Calculated properties

| compound | space group | case | method | remark | stored energy of the relaxed damage for a recoil energy of 20.6 eV [eV] |
|---|---|---|---|---|---|
| SiC | P63mc | recoiling Si atom, 4H polytype, on one of the polytype's inequivalent sites, bonded to 4 C, 192-atom cell at 0 K, kicked along [1 -0.01 -0.99 -0.23], 4° from pointing at a bonded neighbour, on a line that passes 0.1 Å from the C atom 1.9 Å ahead | r2SCAN molecular dynamics | not checked against measurements | 10.71 |
| Si3N4 | - | N primary knock-on atom (PKA), β-Si3N4 structure, off the threefold axes, bonded to 3 Si, 182-atom cell at 0 K, kicked along [-0.17 0.03 0.14 1], 56° from pointing at a bonded neighbour, on a line that passes 1.4 Å from the Si atom 1.0 Å ahead | r2SCAN molecular dynamics | not checked against measurements | 9.97 |